Simulation summary

Crystal	Space group	System	Method	Remark	VBM depth below vacuum [eV]
Bi2Sb2Se3TeS2	Pm, monoclinic	2D slab, 1-layer	PBE+D3(BJ)	doubtful	5.56